DFT results

Calculations on the reaction HfCl4 → HfCl3* + Cl* (dissociative adsorption) on MgO(100) clean surface (cell cross-section 1.41 nm² parallel to the surface) with HSE06-D3(BJ)//r²SCAN+rVV10 (remark: not checked against measurements) yield a pre-reaction adsorption energy, negative when bound of -2.95 eV. Calculations on an O atom (bonded to 3 In and 1 Ga; 2.97 Å from the defect) at an O vacancy (charge 0; the missing O was bonded to 4 In; nearest metals In at 1.7 Å, In at 2.3 Å, In at 2.6 Å, In at 2.7 Å and Ga at 3.4 Å) in amorphous In-Ga-Zn oxide (In:Ga:Zn = 10:1:1) with r2SCAN (remark: such values missed their lab check; a learned potential made the glass; it may ionize in a larger cell) yield a ¹⁷O QCC (C_Q) of 1.23 MHz and an EFG tensor asymmetry of 0.40. Calculations on fluorine substituting for oxygen in amorphous indium gallium zinc oxide (In:Ga:Zn = 2:1:2) (site-averaged value) with HSE06 (remark: a learned potential made the glass; not checked against measurements; some sites trap no further electrons; some of its traps are shallow in r2SCAN, and may ionise in a larger cell) yield a charge-state transition level (+/-) under the CBM of -0.93 eV. Calculations on the reaction In* + 3 F* + 3 Ga(NMe2)3(g) → In vacancy + In(NMe2)3(g) + 3 GaF(NMe2)2(g) at a top In atom (originally bonded to 3 O and 3 F) on fluorinated bixbyite In2O3(111), with 3.4 F per nm² (1.78 nm² cell) with ωB97M-V//r²SCAN+rVV10 (remark: r2SCAN+rVV10 missed its lab check on which materials etch) yield a total reaction energy per atom removed of 6.32 eV.